When the Ir 4f core level of L12 TiIr3 (Pm-3m) (reference: iridium, in space group 225) is calculated with r2SCAN, the binding energy relative to the Fermi level is 60.14 eV, the core-electron binding energy shift (ΔCEBE) is -0.66 eV, the initial-state core-level shift is -0.77 eV and the final-state contribution to the CLS is 0.10 eV.

When holes in Y2MgPdO6 (P21/c) is calculated with HSE06+SOC, the Seebeck coefficient S at room temperature and doping concentration 1e+18 cm⁻³ is 661 uV/K, the Seebeck coefficient S at room temperature and doping concentration 1e+19 cm⁻³ is 463 uV/K, the Seebeck coefficient S at room temperature and doping concentration 1e+20 cm⁻³ is 274 uV/K and the Seebeck coefficient S at room temperature and doping concentration 1e+21 cm⁻³ is 122 uV/K.

We ran HSE06+SOC on CB electrons in monoclinic BeCdSe2 (Cm, no. 8) and found that its Seebeck coefficient S at T = 900 K and doping concentration 1e+18 cm⁻³ is -423 uV/K, its Seebeck coefficient S at T = 900 K and doping concentration 1e+19 cm⁻³ is -232 uV/K and its Seebeck coefficient S at T = 900 K and doping concentration 1e+20 cm⁻³ is -85 uV/K.

We ran PBEsol+SOC on tetragonal Bi2ZnSr (I4/mmm, no. 139) and found that its SC gap is 0.018 meV, its London penetration length is 130 nm, its coherence length is 2900 nm, its phonon-enhanced Sommerfeld coefficient is 3.5 mJ/(K² mol of formula units), its total density of states at EF (spin up + spin down) is 0.26 per eV per atom and its Drude plasma energy is 1.7 eV.

We ran r2SCAN on orthorhombic ZrInCuSe3 (Cmcm, no. 63) and found that its heat capacity per unit mass at constant volume and 298 K is 0.285 kJ/(kg K).

We ran r2SCAN on monoclinic CaP2N4 (Cc, no. 9) and found that its averaged LO-phonon energy ELO is 73 meV.

We ran r2SCAN+U on cubic Ni2GeO4 (nickel orthogermanate) (Fd-3m, no. 227) and found that its average linear thermal expansion coefficient at room temperature is 6.0 ppm/°C, its mean αL (300–1000 K) is 7.5 ppm/°C, its direction-averaged linear thermal expansivity at room temperature from a full quasi-harmonic calculation is 6.1 ppm/°C, its thermodynamic Gruneisen parameter (300 K) is 1.18, its thermal pressure coefficient γV at room temperature is 3.6 MPa/K and its zero-point volume expansion is 0.75 % of volume.

When holes in Nb3B2 (P4/mbm) is calculated with r2SCAN+SOC (remark: The undoped crystal's own electrons and holes change the coefficient by 10 μV/K or more up to 10²¹ per cm³ at 300 K, up to 10²¹ at 600 K and up to 10²¹ at 900 K, and the second set's often at heavier doping and lower temperature too. Those values hang on the overlap, and on giving electrons and holes the same relaxation time. r2SCAN can close a real gap), the maximum PF/τ at room temperature is 1.2 ×10¹⁰ W/(m K² s), the maximum PF/τ at 600 K is 2.9 ×10¹⁰ W/(m K² s) and the maximum PF/τ at 900 K is 4.7 ×10¹⁰ W/(m K² s).

We ran r2SCAN on α-Na2S2 (P-62m) (at 300 K) and found that its median mean free path of heat-carrying phonons is 8.2 nm, its v_median of heat-carrying phonons is 2.8 km/s and its median phonon lifetime (heat-carrying modes) is 2.9 ps.

When monoclinic Co2TeO3 (C2/c, no. 15) (at 600 kelvin) is calculated with r2SCAN+U, the median mean free path of heat-carrying phonons is 17 nm, the v_median of heat-carrying phonons is 2.4 km/s and the median phonon lifetime (heat-carrying modes) is 5.9 ps.

When triclinic Sc3AuO6 (P-1, no. 2) is calculated with r2SCAN, the heat capacity per unit mass at constant volume and 298 K is 0.445 kJ/(kg K).

When trigonal MoW3Se2S6 (P3m1, no. 156) (at 300 kelvin) is calculated with r2SCAN+rVV10, the force from third-order IFCs as % of that from second-order IFCs at classical thermal displacements is 12, the four-phonon percentage of the total scattering rate of heat-carrying phonons is 3 and the 100 × κC/(κP + κC) is 0.00.